Simulation summary

crystal & space group & functional & result \\
\hline
LiCrSi2O6 & P21/c & r2SCAN+U & convex hull distance ΔE$_{hull}$ 0.0 meV/atom; density ρ 3.47 g/cm³ \\
C$_{30}$H$_{38}$S$_{12}$ & P-1 & r2SCAN+rVV10 & convex hull distance ΔE$_{hull}$ 130 meV/atom; cohesive energy E$_{c}$ 4.49 eV atom⁻¹; density ρ 1.55 g/cm³ \\